| Compound | Space group | Theory | Remark | Result |
|---|---|---|---|---|
| UPmRb2Te4 | P2/m | HSE06 hybrid DFT | 4f levels left out | calculated direct gap Eg^dir 1.06 eV |
| AmK5O5 | C2/m | r2SCAN meta-GGA | - | Am–O nearest-neighbor distance 2.08 angstrom; K–O nearest-neighbor distance 2.58 angstrom |
| MnScGe2 | Pbam | r2SCAN meta-GGA | - | K0 84 GPa |
| K2Fe(TeO4)2·2H2O | P-1 | r²SCAN+U | - | Bader volume averaged over K sites 19.9 Å3; Bader volume averaged over Fe sites 9.7 Å3; Bader volume averaged over H sites 1.8 Å3; Bader volume averaged over Te sites 12.8 Å3; Bader volume averaged over O sites 17.7 Å3 |
| RuNpCsS3 | P2_1/m | r²SCAN+rVV10 | - | Ru–S nearest-neighbor distance 2.30 angstrom; Np–S nearest-neighbor distance 2.72 angstrom; Cs–S nearest-neighbor distance 3.48 angstrom |
| SnFrBr3 | Pm-3m | HSE06 hybrid DFT | - | calculated direct gap Eg^dir 0.72 eV; calculated energy gap including spin-orbit interaction 0.34 eV; calculated minimum direct band gap with spin-orbit coupling 0.34 eV |
| Ni3MgY2Ge4 | P-4m2 | r2SCAN meta-GGA | - | EFG tensor eigenvalue Vzz for Y 3.58 ×10²¹ V/m²; ηQ(Y) 0.09; EFG tensor eigenvalue Vzz for Mg -0.31 ×10²¹ V/m²; ηQ(Mg) 0.00; Mg NQCC (absolute value) 1.51 MHz; position of the highest-frequency peak in the magnesium NQR spectrum 0.453 MHz |
| ZnAg3Mg4 | R-3m | r2SCAN meta-GGA | - | Re(ε) at 633 nm -31; ε2 at 633 nm 23 |
| WNa6N4 | P6_3mc | r2SCAN meta-GGA | - | volume 15 Å3/atom |
| ScHoS3 | Pnma | r2SCAN meta-GGA | - | K/μ 2.09; P-wave velocity VP 5.28 km/s; transverse sound velocity 2.85 km/s; mean sound velocity vm 3.18 km/s; Debye temperature 343 K; glass limit of κ_lat 0.80 W/m-K |
| Pd2BaS3 | P4_12_12 | r²SCAN shifted to the HSE06 gap | - | n∞ 2.73; electronic dielectric constant 7.48; real refractive index (589 nm) 3.16; optical birefringence (λ → ∞) 0.398; Δn(589 nm) 0.745; direct absorption edge (α = 1 μm⁻¹) 2.26 eV |
| Cu2CeLa3O8 | P4mm | r²SCAN+U | - | Ce atomic magnetic moment μ(Ce) 0.37 Bohr magnetons |
| In2Cu9Y | R-3m | r2SCAN meta-GGA | - | shear modulus μ 45.3 GPa; Young modulus 121 GPa; Poisson's ratio (μ) 0.33; theoretical density 8.52 g/cm³; incompressibility K 122 GPa; universal elastic anisotropy (AU) 0.13 |
| K2TlC2O6 | C2/m | r2SCAN meta-GGA | - | N(EF) with SOC 0.09 per eV per atom |
| WMg3N3 | Cmcm | r2SCAN meta-GGA | - | small-sphere absorption in water over the 400–700 nm range 13 μm²/μm³; small-sphere absorption in water over the 700–1350 nm range 7.7 μm²/μm³ |
| Ba4PI3 | Cmmm | r²SCAN+rVV10 | - | formation energy per atom -1.7 eV per atom |
| RaCs2Br4 | I-42d | r²SCAN with spin–orbit coupling | - | SOC-induced valence-band spin splitting 0.00 meV; energy separation of the spin-split conduction bands 0.00 meV |
| Cs3BiP2O8 | P-3m1 | r2SCAN meta-GGA | - | effective mass of electrons 0.61 m_e |
| Ba2Ni(OH)6 | P21/c | r²SCAN+U | - | Ni NQCC (absolute value) 22.0 MHz; position of the highest-frequency peak in the nickel NQR spectrum 11.2 MHz |
| PuSr2NaO6 | P2_1/c | r2SCAN meta-GGA | - | effective mass of electrons 19.00 m_e |
| IrSi3P2 | P1 | r2SCAN meta-GGA | - | elastic constant C45 -12.7 GPa; elastic constant C46 -20.6 GPa; elastic constant C56 1.2 GPa |
| Pt5PdMg2 | Pbam | r2SCAN meta-GGA | - | CIELAB lightness 85; CIELAB a* (+ red, − green) -3; b* coordinate in CIELAB colour space 1; C* (CIELAB color) 3 |
| Mn(SO4)2·2H2O | P-1 | r²SCAN+U+rVV10 | - | E_hull 16 meV atom⁻¹; theoretical density 2.83 g/cm³ |
| Al16Ni3Y4 | P4/mmm | r2SCAN meta-GGA | - | Re(ε) at 633 nm 5.1; ε2 at 633 nm 26 |